{"formula": "NbMo3N4", "sg": "P-6m2", "case": "P-6m2 order with 6% unlike pairs", "xc": "MACE-MPA-0 (machine-learned potential)", "E_f [eV per atom]": -0.52}